[DFT-HSE06] ordered GeTe0.75S0.25 in R3m: calculated band gap = 0.5 eV
[DFT-r2SCAN] AgAuAl2O4 in R-3m: heat of formation = -2.1 eV per atom